Calculated properties

## α-cristobalite SiO2(101) with 4.9 single silanols per nm², band of the Hf-Cl stretch of Cl bonded to Hf (one mode per cell) at the reacting site before the step O-HfCl2(OH)* + H2O → O-HfCl(OH)2* + HCl (earlier: HfCl4 binds at O-H and loses Cl as HCl, then H2O replaces the grafted group's Cl with OH, releasing HCl), 1.6 nm² cell
r²SCAN+rVV10 results
remark: such values missed their lab check in r2SCAN+rVV10; less sure, as it couples to atoms that were held
harmonic frequency ω: 374 cm⁻¹
harmonic wavenumber ν̃ of the deuterated analogue (D instead of H): 374 cm⁻¹